At the MS-PBEl level, YTeH [P-6m2] (uniaxially strained by -2.4% along [0001]) shows a strain energy Es of 4.777 meV per atom and a uniaxial stress (tension positive) of -3.135 GPa.
According to r2SCAN meta-GGA, OsGa3 [P42/mnm] (+1.2% biaxial strain in the (001) plane) has a strain energy Es of 3.684 meV per atom and an average of the two in-plane principal stresses (tension taken as positive) of 2.705 GPa.
At the r2SCAN meta-GGA level, Sc6AlN7 [Immm] (+1.6% (001) biaxial strain) shows a strain energy Es of 8.652 meV per atom and an average of the two in-plane principal stresses (tension taken as positive) of 7.700 GPa.
According to GFN1-xTB (tight binding), GeSi3 [Cmcm] (-2.25% (001) biaxial strain) has a strain energy Es of 11.62 meV per atom and an average of the two in-plane principal stresses (tension taken as positive) of -3.687 GPa.
According to r2SCAN meta-GGA, AlB3N4 [P-4m2] (+3.6% biaxial strain in the (001) plane, other dimensions held) has a strain energy Es of 40.06 meV per atom and an average of the two in-plane principal stresses (tension taken as positive) of 24.58 GPa.
At the r2SCAN meta-GGA level, GaAlAs2 [P3m1] (+0.5% (0001) biaxial strain) shows a strain energy Es of 0.577 meV per atom and an average of the two in-plane principal stresses (tension taken as positive) of 0.863 GPa.
According to DFT (PBEsol), Ba4RhAsBrCl [P2/m] (+2% strain along the [010] axis, no transverse cell relaxation) has a strain energy Es of 2.286 meV per atom and a uniaxial stress (tension positive) of 1.049 GPa.
At the r2SCAN meta-GGA level, Ga5P2As2Sb [R3m] (+0.5% (10-10) biaxial strain) shows a strain energy Es of 0.581 meV per atom and an average of the two in-plane principal stresses (tension taken as positive) of 0.792 GPa.
According to MACE-MPA-0+D3(BJ) (machine-learned potential), wolframite-type GaTaO4 [P2/c] (+1.2% biaxial strain in the (001) plane) has a strain energy Es of 3.193 meV per atom and an average of the two in-plane principal stresses (tension taken as positive) of 3.848 GPa.
At the DFT (PBEsol) level, B3N2P [I-4m2] (-1.5% (110) biaxial strain) shows a strain energy Es of 7.063 meV per atom and an average of the two in-plane principal stresses (tension taken as positive) of -10.02 GPa.
According to LAK, LiCa2PSe [P4/mmm] (-1.5% (001) biaxial strain) has a strain energy Es of 5.765 meV per atom and an average of the two in-plane principal stresses (tension taken as positive) of -2.200 GPa.
At the DFT (PBEsol) level, Ti4Pt4In2BiSb [I-4] (uniaxially strained by +1.5% along [110]) shows a strain energy Es of 2.022 meV per atom and a uniaxial stress (tension positive) of 2.204 GPa.